r2SCAN+D3(BJ)-ATM run on ordered Cd0.5Zn0.5O (Pna21, no. 33), (0 1 0) slab, 6.9 Å film finished: surface energy per unit area = 1.15 J/m²
LDA run on SrMg2PtIn (I4mm, no. 107), (1 0 0) slab, 10.9 Å film (remark: doubtful: it includes the strain energy of another functional's geometry) finished: surface energy per unit area = 1.02 J/m²